Calculated properties

When GeSi4 (No. 166) (-1.5% uniaxial strain along [1-100]) is calculated with GFN1-xTB (tight binding), the energy relative to the unstrained structure is 1.845 meV atom⁻¹ and the uniaxial stress σ (positive in tension) is -1.765 GPa.

When B2 RuAl (No. 221) (-4.5% uniaxial strain along [001], other dimensions held) is calculated with LDA (remark: without LO-TO splitting), the highest-frequency Γ mode without LO–TO splitting is 358 cm^-1.

We ran PET-OMat-S (machine-learned potential) on MgCd2Te3 (P3m1) and found that its E_f is -0.6 eV atom⁻¹.

When gray tin (Sn) is calculated with GFN1-xTB (tight binding), the arithmetic mean of the Voigt and Reuss shear moduli is 16.06 GPa, the Young's modulus E in the Hill approximation is 44.16 GPa, the elastic stiffness coefficient c11 is 74.84 GPa, the elastic stiffness coefficient c12 is 50.67 GPa, the elastic stiffness coefficient c44 is 19.44 GPa and the polycrystalline Poisson's ratio ν (Hill average) is 0.375. Experimentally, it has a C11 of 69 GPa (semiconducting form), a C12 of 29.3 GPa (gray tin) and a C44 of 36.2 GPa (semiconducting form). Experimentally, Sn (I41/amd) has a shear modulus of 17.2 GPa and a Young's modulus of 55 GPa (298 K). Experimentally, Sn (β (white), I41/amd) has a Poisson's ratio of 0.332.

When Sn3SiO8 (No. 71) (+2.25% biaxial strain in the (001) plane) is calculated with MACE-MPA-0 (machine-learned potential), the cell volume per atom is 12 A^3/atom.

We ran r2SCAN on AlCu (Fd-3m) (remark: doubtful) and found that its electronic DOS in a window of about ±0.4 eV centered on the Fermi energy is 0.319 states/eV per atom.

When Mg4GeSnO8 (No. 10) (on the lattice of Mg4HfSnO8) is calculated with LDA+U, the directionally averaged hole effective mass (harmonic mean) is 1.742 m_e.

When W4S5Se3 (No. 6) (-1% biaxial strain in the (001) plane) is calculated with GW (G0W0@PBE), the theoretical bandgap energy is 1.2 eV.

When ZrWN (No. 8) is calculated with PBEsol, the electronic DOS in a window of about ±0.2 eV centered on the Fermi energy is 0.343 states/eV per atom.

We ran PBE on ScGa2AlN4 (No. 6) and found that its cell volume per atom is 12 A^3/atom.

We ran PBE on ScInAl2N4 (No. 156) and found that its theoretical bandgap energy is 1.6 eV.

We ran PET-MAD-S 1.6 (machine-learned potential) on Sn4GeC3 (No. 215) and found that its empirically predicted hardness HV is 7.818 GPa, its longitudinal sound speed in the polycrystalline material is 5.130 km/s, its polycrystalline shear wave velocity is 2.836 km/s and its ΘD (elastic) is 353.7 K.

We ran PBE+D3(BJ) on AuAlS3 (No. 9) (remark: doubtful: the gap is so narrow that the bands may be crossed or inverted) and found that its theoretical bandgap energy is 0.1 eV.

We ran PBEsol on Sn3ZnO4 (No. 65) and found that its electronic DOS in a window of about ±0.2 eV centered on the Fermi energy is 0.259 states/eV per atom.

When Co2Si (No. 194) (at 8 GPa) is calculated with PBEsol, the dilatation ΔV/V is -2.880 %.

When Ge3Sn3N8 (No. 174) is calculated with PBE, the frequency of the lowest Γ-point optical mode (negative values denote imaginary frequencies) is -73.82 cm^-1.

We ran RPBE on NaTaO3 (No. 148) (remark: doubtful) and found that its directionally averaged hole effective mass (harmonic mean) is 2.496 m_e.

We ran PBE on Hf4ZrC5 (No. 166) (-2.25% biaxial strain in the (0001) plane) and found that its electronic DOS in a window of about ±0.2 eV centered on the Fermi energy is 0.140 states/eV per atom.

We ran SevenNet-l3i5 (machine-learned potential) on Zr2N2O (No. 11) (started as P21/m) and found that its cell volume per atom is 13 A^3/atom.

We ran r2SCAN on Ba2HfPbO6 (P4/mmm) (+2.4% uniaxial strain along [001], other dimensions held) and found that its energy relative to the unstrained structure is 6.929 meV atom⁻¹ and its uniaxial stress σ (positive in tension) is 5.856 GPa.

We ran PET-OMat-S (machine-learned potential) on θ-CuGa2 (+4.5% biaxial strain in the (001) plane) and found that its frequency of the lowest Γ-point optical mode (negative values denote imaginary frequencies) is 53.71 cm^-1.

We ran r2SCAN on TiVO4 (No. 31) and found that its theoretical bandgap energy is 0.4 eV.

We ran LDA on Ca4Li2PbBi (No. 166) (remark: doubtful) and found that its electronic DOS in a window of about ±0.2 eV centered on the Fermi energy is 0.535 states/eV per atom.

When NbWSe3Te (No. 156) is calculated with r2SCAN+D3(BJ), the E_f is -0.7 eV atom⁻¹.

We ran LDA on MnFeNi6 (Pmm2) and found that its electronic DOS in a window of about ±0.2 eV centered on the Fermi energy is 1.111 states/eV per atom, its spin polarization near the Fermi level is -25.47 % and its maximum spin magnetic moment on a single atom is 2.780 μB.

When Ni2GeSi (No. 31) (+2% biaxial strain in the (010) plane, other dimensions held) is calculated with PBE, the theoretical bandgap energy is 0.0 eV.

We ran r2SCAN on In4Al2AsSb5 (No. 156) and found that its volumetric mass density is 5.162 g cm⁻³, its average nearest-neighbor distance is 2.723 Å, its length of lattice vector a is 4.476 Å, its c is 22.20 Å and its ⟨dNN⟩ (As site, 4-fold coordination) is 2.662 Å.

We ran GLLB-SC on ZrSiC2 (No. 160) and found that its electron effective mass is 0.60 m_e.

When TaNbMo2 (P2/m) is calculated with PBEsol (remark: without LO-TO splitting), the highest-frequency Γ mode without LO–TO splitting is 242 cm^-1.

We ran r2SCAN on Ni2PdIn3 (No. 65) (at 3 GPa) and found that its cell volume per atom is 18 A^3/atom.

We ran HSE06@PBE on Cd2HgS3 (I-4m2) (-2% biaxial strain in the (001) plane) (remark: doubtful: the k-mesh, or the interpolation on it, may be too coarse) and found that its theoretical lowest direct band-gap energy E_dir is 1.370 eV.

When RuIr (No. 187) (-3% biaxial strain in the (0001) plane) is calculated with PBEsol, the cell volume per atom is 13 A^3/atom.